Computed values

Crystal & Space group & Theory & Result \\
\hline
AsGe$_3$P$_2$ & C2/m & r2SCAN+rVV10 & r.m.s. amplitude of vibration of phosphorus parallel to the a axis at 298 K 0.115 Å; u$_{rms}$(P) along b at 298 K 0.093 Å; u$_{rms}$,∥c(P, 298 K) 0.099 Å \\
CaIn2S4 & Cccm & r2SCAN & r.m.s. amplitude of vibration of calcium parallel to the a axis at 298 K 0.145 Å; u$_{rms}$(Ca) along b at 298 K 0.139 Å; u$_{rms}$,∥c(Ca, 298 K) 0.117 Å; r.m.s. amplitude of vibration of indium parallel to the a axis at 298 K 0.088 Å; u$_{rms}$(In) along b at 298 K 0.130 Å; u$_{rms}$,∥c(In, 298 K) 0.126 Å \\